With DFT-r2SCAN, we obtain for an O atom (bonded to 2 In and 2 Zn; 3.80 Å from the defect) at an O vacancy (charge 0; the missing O was bonded to 3 In; nearest metals In at 1.7 Å, In at 2.1 Å, In at 2.4 Å, Ga at 2.9 Å and Ga at 3.5 Å) in InGaZnO4 quenched into the amorphous state at 3 K ps⁻¹ (remark: not checked against measurements; a learned potential made the glass; with the core hole its sign may differ) an O 1s binding energy shift without final-state effects, relative to the O average in the defect-free film of 0.64 eV and an initial-state O 1s core-level binding energy shift relative to the same atom in the defect-free structure of 0.27 eV.